Within B2GP-PLYP-D3(BJ)//ωB97X-D3(BJ), the gas-phase dissociative ionization e⁻ + SnH2(iPr) → SnH2⁺ (as loosely held pieces) + iPr + 2 e⁻ (remark: not checked against measurements) is found to have a thermochemical threshold energy at 0 K of 9.02 eV.
Within ωB97M-V//ωB97X-D3(BJ), the gas-phase dissociative ionization e⁻ + Ru(allyl) → Ru⁺ + allyl + 2 e⁻ (remark: not checked against measurements; unsure, as CCSD(T) disagrees; an atom's spin-orbit lowering may be too small) is found to have a thermochemical threshold energy at 0 K of 9.66 eV.
the gas-phase dissociative ionization e⁻ + BF2(NH2) → BF(NH2) + F⁺ + 2 e⁻ was studied in ωB97M-V//ωB97X-D3(BJ) (remark: not checked against measurements), where its thermochemical threshold energy at 0 K equals 24.78 eV.
the gas-phase electron-impact dissociative ionization CuClBr + e⁻ → Br⁺ + CuCl + 2e⁻ was studied in ωB97M-V//ωB97X-D3(BJ) (remark: not checked against measurements; the double hybrid and the other functionals disagree), where its thermochemical threshold energy at 0 K equals 13.70 eV.
Within ωB97M-V//ωB97X-D3(BJ), Mo(CO)₂⁻ formation by electron attachment to gas-phase MoCl(CO)₂ with loss of a neutral chlorine atom (remark: not checked against measurements; unsure, as CCSD(T) disagrees; a ground state's spin is unsure) is found to have a thermochemical threshold energy at 0 K of 3.37 eV.
Within PBE0-D3(BJ)//ωB97X-D3(BJ), RhS⁻ formation by electron attachment to gas-phase RhS₂ with loss of a neutral sulfur atom (remark: not checked against measurements; a ground state's spin is unsure; a species has a lower, rearranged form) is found to have a thermochemical threshold energy at 0 K of 1.56 eV.
Ir(CO)₃⁻ formation by electron attachment to gas-phase IrCl(CO)₃ with loss of a neutral chlorine atom was studied in r²SCAN-D4//ωB97X-D3(BJ) (remark: not checked against measurements), where its thermochemical threshold energy at 0 K equals 1.20 eV.
Within PBE0-D3(BJ)//ωB97X-D3(BJ), the gas-phase ion-pair formation e⁻ + GaMe(NHMe) → Ga(NHMe)⁺ + CH3⁻ + e⁻ (remark: not checked against measurements) is found to have a thermochemical threshold energy at 0 K of 8.98 eV.
Within r²SCAN-D4//ωB97X-D3(BJ), the gas-phase dissociative electron attachment e⁻ + AlMe2(CH2Ph) → AlMe2 + CH2Ph⁻ (remark: not checked against measurements) is found to have a thermochemical threshold energy at 0 K of 1.98 eV.
electron-attachment-induced H₂O loss from gas-phase YCl₃(OH₂) giving YCl₃⁻ was studied in ωB97M-V//ωB97X-D3(BJ) (remark: not checked against measurements), where its thermochemical threshold energy at 0 K equals -0.27 eV.
Within PBE0-D3(BJ)//ωB97X-D3(BJ), the gas-phase dissociative electron attachment e⁻ + AlMe2Cl → AlMeCl⁻ + CH3 (remark: not checked against measurements) is found to have a thermochemical threshold energy at 0 K of 1.98 eV.
SH⁻ formation from Si(SH)₂ by gas-phase DEA with loss of neutral Si(SH) was studied in B2GP-PLYP-D3(BJ)//ωB97X-D3(BJ) (remark: not checked against measurements), where its thermochemical threshold energy at 0 K equals 1.33 eV.